Computed values

Calculations on the reaction nPrCOOH → C4H7O2* + H* (by O-H scission, opening one of the surface's Si-O bonds; nPrCOOH = butanoic acid) on methylated amorphous SiO₂ with 2.8 Si-CH₃/nm² and 1.4 OH/nm² (model of SiOCH) (1.45 nm² surface unit cell, gas-phase pressure of 10 Pa) with transition-state theory on HSE06-D3(BJ)//r2SCAN+rVV10 (remark: r2SCAN+rVV10 missed its lab check on sticking probabilities; one patch of a glass that a learned potential made; the slab may have a lower form; with estimated vibrations) yield a log10 k_fwd (k_fwd in s⁻¹, adsorbed reactant) at 250 °C of -3.6. Calculations on MoO₂* → MoO* + O* on Mo(321) precovered with 16.2 Si/nm² (in-plane cell area 1.11 nm²) with RPBE//rev-vdW-DF2 (remark: this method puts whole depositions too far uphill; the surface itself rearranges) yield a ΔE_rxn (species adsorbed separately) of -0.27 eV. Calculations on an O atom (bonded to 3 In; 3.32 Å from the defect) at an O vacancy (charge 0; the missing O was bonded to 1 In and 2 Zn; nearest metals Zn at 1.6 Å, In at 1.8 Å, Zn at 2.1 Å, Zn at 3.8 Å and In at 4.0 Å) in underdense amorphous InGaZnO₄ of density 5.24 g/cm³ with r2SCAN meta-GGA (remark: such values missed their lab check; a learned potential made the glass) yield a nuclear quadrupole coupling constant C_Q of ¹⁷O of 4.36 MHz and an electric field gradient asymmetry parameter of 0.56. With r2SCAN-D4//ωB97X-D3(BJ), we obtain for the post-reaction complex of the ligand exchange SiH₂I₂ + Al(CH₃)₃ → SiH₂ICH₃ + Al(CH₃)₂I in the gas phase (multiplicity = 1) (remark: not checked against measurements) a H − H(separated reactants) at 298 K of -125.9 kJ/mol.